Computed values

Compound, System, Method, Remark, Result
Mg_Si defect in the topmost plane of the Si-terminated (10-12) surface of NbSi2, -, r2SCAN+rVV10 on rescaled rev-vdW-DF2 geometries, the same calculation in rev-vdW-DF2 missed its lab check on pure metals, substitution energy of Mg for Si relative to bulk Mg and bulk Si 1.14 eV; segregation energy ΔE_seg referenced to a like site 4.1 Å beneath the surface (negative values favour this site) -0.51 eV
Al in place of one Rh atom 3.3 Å below the Si-terminated MnP-type RhSi(011) surface, axes b < a < c, r2SCAN+rVV10 on rescaled rev-vdW-DF2 geometries, the same calculation in rev-vdW-DF2 missed its lab check on pure metals, substitution energy of Al for Rh relative to bulk Al and bulk Rh 1.55 eV
B in place of one Mo atom 1.1 Å below the Si-terminated tetragonal MoSi2(112) surface, B relaxes off the site, RPBE on rescaled rev-vdW-DF2 geometries, "the same calculation in rev-vdW-DF2 missed its lab check on pure metals; metastable, as a structure with a displaced host atom lies lower", "reaction energy of B-for-Mo substitution by BH3 gas, with 3/2 H2(g) and solid Mo as by-products 3.19 eV"
single fluorine atom substituted into the rhodium lattice 5.2 Å beneath the (110) face, -, RPBE on rescaled rev-vdW-DF2 geometries, the same calculation in rev-vdW-DF2 missed its lab check on pure metals, "energy to replace one rhodium atom with fluorine, referred to gaseous HF less half a molecule of H2 and to solid rhodium 3.77 eV"
Sn in place of one Si atom in the top plane of the Ni/Si-terminated NiSi(111) surface, axes b < a < c, rev-vdW-DF2, this method missed its lab check on pure metals, "E_sub (Sn replacing Si, solid α-Sn and solid Si references) -0.38 eV; segregation energy ΔE_seg referenced to a like site 4.9 Å beneath the surface (negative values favour this site) -1.58 eV"
(100) face of molybdenum with one aluminum atom incorporated substitutionally in its first atomic layer, -, rev-vdW-DF2, this method missed its lab check on pure metals, substitution energy of Al for Mo relative to bulk Al and bulk Mo -1.63 eV; segregation energy ΔE_seg referenced to a like site 4.6 Å beneath the surface (negative values favour this site) -1.53 eV
one I-for-Si substitution 3.0 Å deep in NiSi2(111) with Si termination, -, r2SCAN+rVV10 on rescaled rev-vdW-DF2 geometries, "the same calculation in rev-vdW-DF2 missed its lab check on pure metals; a whole plane shifted sideways, so it may depend on the slab's size", "energy to replace one silicon atom with iodine, referred to gaseous HI less half a molecule of H2 and to solid silicon 4.54 eV; segregation energy ΔE_seg referenced to a like site 4.6 Å beneath the surface (negative values favour this site) -0.20 eV"
substitutional F at a lattice site 0.8 Å below the stepped Ru(10-15) surface, F relaxes off the site, rev-vdW-DF2, "this method missed its lab check on pure metals; metastable, as the impurity lies lower away from the site", "energy to replace one ruthenium atom with fluorine, referred to gaseous HF less half a molecule of H2 and to solid ruthenium 1.12 eV; segregation energy ΔE_seg referenced to a like site 3.9 Å beneath the surface (negative values favour this site) -3.31 eV"
one Sb-for-Si substitution 1.5 Å deep in CoSi2(111) with Si termination, -, RPBE on rescaled rev-vdW-DF2 geometries, "the same calculation in rev-vdW-DF2 missed its lab check on pure metals; the thin clean slab is slightly more stable with its upper planes slid; metastable, as the impurity lies lower away from the site", "reaction energy of Sb-for-Si substitution by SbH3 gas, with 3/2 H2(g) and solid Si as by-products 0.72 eV; segregation energy ΔE_seg referenced to a like site 6.1 Å beneath the surface (negative values favour this site) 0.00 eV"
one Zn-for-Si substitution 1.9 Å deep in TaSi2(10-12) with Si termination, -, RPBE on rescaled rev-vdW-DF2 geometries, the same calculation in rev-vdW-DF2 missed its lab check on pure metals, substitution energy of Zn for Si relative to bulk Zn and bulk Si 1.35 eV; segregation energy ΔE_seg referenced to a like site 4.2 Å beneath the surface (negative values favour this site) 0.30 eV
In_Mo defect 1.5 Å beneath the Si-terminated (110) surface of Mo3Si, In relaxes off the site, RPBE on rescaled rev-vdW-DF2 geometries, the same calculation in rev-vdW-DF2 missed its lab check on pure metals, "reaction energy of In-for-Mo substitution by InH3 gas, with 3/2 H2(g) and solid Mo as by-products -0.30 eV; segregation energy ΔE_seg referenced to a like site 4.1 Å beneath the surface (negative values favour this site) -1.53 eV"
Cu substituting for one Si atom at a depth of 4.4 Å in Si-terminated tetragonal WSi2(112), -, rev-vdW-DF2, this method missed its lab check on pure metals, substitution energy of Cu for Si relative to bulk Cu and bulk Si 1.53 eV
Si substituting for one Al atom at a depth of 4.2 Å in Al/Ni-terminated NiAl(110), -, BEEF-vdW on rescaled rev-vdW-DF2 geometries, the same calculation in rev-vdW-DF2 missed its lab check on pure metals, substitution energy of Si for Al relative to bulk Si and bulk Al 0.42 eV
C_Zr defect 1.1 Å beneath the Si-terminated (021) surface of ZrSi2, "axes c < a < b, C relaxes off the site", rev-vdW-DF2, "this method missed its lab check on pure metals; metastable, as a structure with a displaced host atom lies lower", "substitution energy of C for Zr (C referenced to gas-phase CH4 minus 2 H2, Zr to solid Zr) 5.66 eV; segregation energy ΔE_seg referenced to a like site 4.6 Å beneath the surface (negative values favour this site) -0.73 eV"
substitutional tungsten on an palladium site in a-Pd78Cu6Si16, mean over sites, PBEsol on r2SCAN geometries, not checked against measurements; a learned potential made the glass, site-substitution energy against elemental bulk W and Pd 1.15 eV
Zn substituting for one Al atom at a depth of 4.4 Å in Al/Ir-terminated IrAl(110), -, rev-vdW-DF2, this method missed its lab check on pure metals, substitution energy of Zn for Al relative to bulk Zn and bulk Al 1.35 eV